First-principles data

the reaction CH2C* → CH2* + C* on Mo(321) / optB88-vdW//rev-vdW-DF2 (remark: not checked against measurements) / reaction energy for separately adsorbed reactants and products: 0.24 eV